[r²SCAN] low cristobalite (silica), (101) face: IP = 8.11 eV [measured: SiO2 (amorphous): ionisation energy 9.4 eV]
[r2SCAN+rVV10] monoclinic Cu2AgP2 in P2_1/c: V/N = 15.0 Å³ per atom
[r2SCAN+U] rhombohedral Ni2FeOsO6 in R3: theoretical smallest direct band-gap energy E_g,dir = 1.65 eV
[r²SCAN] orthorhombic Ti3Sn8 in Pmmm: site magnetic moment (max.) = 0.75 μB, volume magnetization μ_0M = 0.00 T, Fermi-level spin polarization magnitude = 0.00 %, energy advantage of parallel spin alignment over the best alternative arrangement = -4.1 meV per magnetic atom
[HSE] orthorhombic Cs5BiH2 in Cmmm: theoretical band-gap energy = 0.95 eV
[r2SCAN+DMFT at 600 K with a fixed double counting, paramagnetic] trigonal NiNb6S8 in P-3, double counting: fixed, bands: r2scan, kelvin: 600: paramagnetic DMFT band gap = 0.0 eV, largest PM-state long-lived site magnetic moment along one axis calculated with DMFT = 0.96 μB, maximum root-mean-square z component of the instantaneous local moment in DMFT = 1.63 μB
[r²SCAN] TcAu2Tl5 in P-1: V/N = 26.1 Å³ per atom
[r²SCAN] monoclinic YGaTeO6 in Pc: ΔH_f = -2.07 eV/atom